Simulation summary

ordered Hg₀.₅Zn₀.₅S [I4̄2d, no. 122], light: 638, lifetime: 1, gap: HSE06, bands: semilocal, shift: 0.12
functional: a photovoltaic cell's simulation (drift-diffusion from r2SCAN+rVV10 and HSE06, with an input set by hand)
remark: with an input set by hand
laser power converter efficiency at a wavelength of 638 nm: 53.0 %
open-circuit voltage under 638 nm laser illumination: 1.37 V
short-circuit current per unit incident power under 638 nm laser illumination: 463 mA/W
FF under 638 nm laser irradiation: 83 %

ordered Mg₀.₁₂₅Hg₀.₅Zn₀.₃₇₅S [P4̄, no. 81], light: 638, lifetime: 1, gap: HSE06, bands: semilocal
functional: a photovoltaic cell's simulation (drift-diffusion, with HSE06's gap and AMSET on r2SCAN's bands)
laser power converter efficiency at a wavelength of 638 nm: 51.8 %
open-circuit voltage under 638 nm laser illumination: 1.39 V
short-circuit current per unit incident power under 638 nm laser illumination: 452 mA/W
FF under 638 nm laser irradiation: 83 %